Simulation summary

[LAK on r2SCAN geometries] amorphous phase of In-Ga-Zn-O with 1:3:6 cation stoichiometry, O atom (bonded to 1 In and 3 Zn at 1.90 to 2.15 Å), sample 4, generated by quenching, no defect introduced (remark: such values missed their lab check; a learned potential made the glass): quadrupole coupling C_Q of ¹⁷O = -2.94 MHz
[HSE] zinc-blende GeSi (F-43m), Mn on Si's site, ordered model, neutral, 3 unpaired electrons (remark: rough, as its electronic state depends on the k-points): on-site force constant of Mn (softest direction) = 7.0 eV/Å², on-site force constant of Mn (intermediate direction) = 7.0 eV/Å², on-site force constant of Mn (stiffest direction) = 10.2 eV/Å²
[harmonic transition-state theory on RPBE//rev-vdW-DF2] the reaction CH3Cl* → CH3* + Cl* on Si-terminated TaSi2(10-12) (remark: a structure isn't fully relaxed; the reactant is unbound in this method, so this means little): log10 of the forward rate constant in s⁻¹ (200 °C) = 5.4, log10 of the forward rate constant in s⁻¹ (300 °C) = 6.8, log10 of the forward rate constant in s⁻¹ (400 °C) = 7.9
[DD-r2SCAN] 4H-silicon carbide, substitutional cobalt impurity at the silicon site, most stable geometry for each charge state (remark: the spin is unsure; not checked against measurements): transition level above valence band (-1/-2) = 2.07 eV, pressure coefficient of the transition level's height above the valence band (-1/-2) = 10 meV/GPa, pressure coefficient of the transition level's depth below the conduction band (-1/-2) = -7 meV/GPa
[ωB97M-V/SMD//B3LYP-D4] the aqueous cleavage of the Zr-O bond of Zr(OH)3-OZr(OH)3 (a cluster model of ZrO2) by H2O2 (keeping its O-O bond), 3 further explicit waters, etchant at 1 mol/L, a path on which the metal first binds the new group (remark: this method missed its lab check; includes the metal's uptake of water; the metal may hold too few waters; forms with a further bridge, which can be much lower, were left out): Gibbs energy of the third intermediate relative to the separated reactants (with the bond whole and a new group other than water on the metal, 25 °C) = -96.8 kJ/mol, Gibbs energy of the fourth transition state relative to the separated reactants (Zr-O breaks, 25 °C) = -39.1 kJ/mol, Gibbs energy of the product complex relative to the separated reactants (25 °C) = -72.4 kJ/mol
[r²SCAN] oxygen vacancy in amorphous In–Ga–Zn–O (In:Ga:Zn = 4:1:1), realization no. 1 of the 174-atom cell (remark: a learned potential made the glass; not checked against measurements): mean energy over all O sites, relative to the most stable form found (charge +2, each only locally relaxed) = 1.62 eV, standard deviation of the energy over all O sites (charge +2, each only locally relaxed) = 0.72 eV
[rev-vdW-DF2] cyclic surface species [CH2CH2CH2CH2CH2CH] on the Si termination of Mo3Si(110) (remark: this method missed its lab check): formation energy (against CH4(g) and H2(g)) = 3.58 eV
[r2SCAN ΔSCF] amorphous In-Ga-Zn oxide (In:Ga:Zn = 4:2:3), O atom (neighbours In at 2.10 Å (which has 5 O), Zn at 2.13 Å (4 O), In at 2.13 Å (6 O), In at 2.17 Å (5 O)), defect-free, quenched sample 3 (remark: not checked against measurements; a learned potential made the glass): core-level O 1s binding-energy shift (relative to its element's mean in the defect-free film) = -0.10 eV